First-principles data

HISS run on β-gallium oxide [C2/m], Ga monovacancy (V_Ga), 4-coordinate Ga site, mean Ga–O bond length 1.84 Å, spin-only moments 3 μB (charge +2) and 2 μB (charge +1) (remark: the same atoms are lower as another defect; the spin is unsure; from an extrapolated curve; such barriers missed their lab check, and real ones can be far lower) finished: classical electron-capture energy barrier from the crossing of the configuration-coordinate curves, initial charge +2 = 0.87 eV
HISS run on monoclinic hafnium oxide [P21/c], Cd atom occupying a Hf lattice site (Cd_Hf), net magnetization 0 μB (q = 0), 1 μB (q = -1) (remark: a lower electronic state was found; one charge is never the lowest (negative U); one vibration describes it poorly; from an extrapolated curve; such barriers missed their lab check, and real ones can be far lower) finished: classical electron-capture energy barrier from the crossing of the configuration-coordinate curves, initial charge 0 = 0.00 eV, ΔEb for e⁻ capture (Marcus), initial charge state 0 = 0.02 eV